| Crystal | Case | Functional | Remark | Result |
|---|---|---|---|---|
| 4H-SiC(0001), with one H on each top Si atom, after adsorbing 6.1 HF per nm² | 0.98 nm² cell | r2SCAN+rVV10 | a rebuilt layer, which a real surface needn't reach; on the hexagonally stacked one of this polytype's two terraces | mean atoms-in-molecules (AIM) charge by Bader partitioning for added H with C coordination number 1 0.01 e; mean H-C bond length for added hydrogen bonded to 1 C 1.086 Å |
| F adsorbed at 4.0 nm⁻² on Ru(0001) bearing a 0.25 ML (2×2) adlayer of hcp-site O | 1.01 nm² surface cell | r2SCAN+rVV10 | - | mean atoms-in-molecules (AIM) charge by Bader partitioning for added F with Ru coordination number 1 -0.60 e; mean F-Ru bond length for added fluorine bonded to 1 Ru 1.912 Å |
| initially bare Si0.5Ge0.5(100), with buckled dimers (p(2×2)), after adsorbing 4.9 HF per nm² | 1.23 nm² cell | r2SCAN+rVV10 | a rebuilt layer, which a real surface needn't reach; one random arrangement of the alloy | mean atoms-in-molecules (AIM) charge by Bader partitioning for added F with Si coordination number 1 -0.87 e; mean F-Si bond length for added fluorine bonded to 1 Si 1.592 Å |
| initially bare monoclinic HfO2(-111), after adsorbing 3.1 HCl per nm² | 1.31 nm² cell | r2SCAN+rVV10 | a rebuilt layer, which a real surface needn't reach | mean atoms-in-molecules (AIM) charge by Bader partitioning for added Cl with Hf coordination number 1 -0.71 e; mean Cl-Hf bond length for added chlorine bonded to 1 Hf 2.503 Å |
| rearranged OH-terminated amorphous InGaZnO4 after adsorption of 6.9 HCl/nm² | 1.16 nm² surface cell | r2SCAN+rVV10 | a rebuilt layer, which a real surface needn't reach; one patch of a glass that a learned potential made | mean net Bader charge on added Cl coordinated to 1 Zn and lying more than 0.6 Å below at least one of them -0.67 e; average distance between added Cl and its bonded Zn neighbors (1 in all, at least one more than 0.6 Å above it) 2.241 Å |
| rearranged, otherwise clean β-Ga2O3(010) slab with HF adsorbed at an areal density of 10.2 nm⁻² | 1.37 nm² surface cell | r2SCAN+rVV10 | a rebuilt layer, which a real surface needn't reach | mean atoms-in-molecules (AIM) charge by Bader partitioning for added F with Ga coordination number 2 -0.75 e; mean F-Ga bond length for added fluorine bonded to 2 Ga 1.929 Å |
| initially bare TiN(111), ending in Ti, after replacing 3.2 N per nm² by 3 Cl each | 0.93 nm² surface cell | r2SCAN+rVV10 | r2SCAN+rVV10's magnetism here may be an artefact | mean atoms-in-molecules (AIM) charge by Bader partitioning for added Cl with Ti coordination number 3 -0.72 e; mean Cl-Ti bond length for added chlorine bonded to 3 Ti 2.465 Å |
| initially bare α-Al2O3(0001), after adsorbing 7.3 HF per nm² | 1.37 nm² cell | r2SCAN+rVV10 | a rebuilt layer, which a real surface needn't reach | mean atoms-in-molecules (AIM) charge by Bader partitioning for added H with O coordination number 1 0.64 e; mean H-O bond length for added hydrogen bonded to 1 O 0.979 Å |
| initially clean monoclinic ZrO2(-111) with 0.8 O atoms per nm² replaced by S | 1.33 nm² surface cell | r2SCAN+rVV10 | - | mean atoms-in-molecules (AIM) charge by Bader partitioning for added S with Zr coordination number 3 -1.22 e; mean S-Zr bond length for added sulfur bonded to 3 Zr 2.638 Å |
| AlN(0001), with NH2 on three in four of the top Al atoms and NH3 on the rest, after replacing 6.0 NH2 per nm² by Br | 1.00 nm² cell | r2SCAN+rVV10 | a rebuilt layer, which a real surface needn't reach; the polar slab has an unscreened field | mean atoms-in-molecules (AIM) charge by Bader partitioning for added Br with Al coordination number 1 -0.78 e; mean Br-Al bond length for added bromine bonded to 1 Al 2.382 Å |
| Mo(110), with half a layer of O in threefold hollows (2×1), after adsorbing 3.6 F per nm² | 1.12 nm² cell | r2SCAN+rVV10 | - | mean atoms-in-molecules (AIM) charge by Bader partitioning for added F with Mo coordination number 3 -0.71 e; mean F-Mo bond length for added fluorine bonded to 3 Mo 2.230 Å |
| initially unpassivated aluminum (110) surface with fluorine adsorbed to an areal density of 8.9 atoms/nm² | 0.90 nm² surface cell | r2SCAN+rVV10 | a rebuilt layer, which a real surface needn't reach | mean net Bader charge on added F coordinated to 2 Al and lying more than 0.6 Å below at least one of them -0.95 e; average distance between added F and its bonded Al neighbors (2 in all, at least one more than 0.6 Å above it) 1.815 Å |
| initially clean rutile TiO2(110) with 0.9 O atoms per nm² each replaced by 2 F atoms | 1.15 nm² surface cell | r2SCAN+rVV10 | a rebuilt layer, which a real surface needn't reach; sensitive to the slab's thickness | mean atoms-in-molecules (AIM) charge by Bader partitioning for added F with Ti coordination number 2 -0.72 e; mean F-Ti bond length for added fluorine bonded to 2 Ti 1.990 Å |
| initially bare Ge(100), with buckled dimers (p(2×2)), after adsorbing 4.7 HBr per nm² | 1.28 nm² cell | r2SCAN+rVV10 | a rebuilt layer, which a real surface needn't reach | mean atoms-in-molecules (AIM) charge by Bader partitioning for added Br with Ge coordination number 1 -0.43 e; mean Br-Ge bond length for added bromine bonded to 1 Ge 2.319 Å |
| (010) face of orthorhombic NiSi (Pnma, b shortest), initially bare, with bromine adsorbed at an areal density of 14.2 atoms nm⁻² | 1.13 nm² surface cell | r2SCAN+rVV10 | a rebuilt layer, which a real surface needn't reach; the starting surface has a lower form | mean atoms-in-molecules (AIM) charge by Bader partitioning for added Br with Si coordination number 1 -0.66 e; mean Br-Si bond length for added bromine bonded to 1 Si 2.246 Å |
| initially unpassivated copper (111) surface with nitrogen adsorbed to an areal density of 9.1 atoms/nm² | 0.66 nm² surface cell | r2SCAN+rVV10 | a rebuilt layer, which a real surface needn't reach | mean net Bader charge on added N coordinated to 5 Cu and lying more than 0.6 Å below at least one of them -1.27 e; average distance between added N and its bonded Cu neighbors (5 in all, at least one more than 0.6 Å above it) 1.906 Å |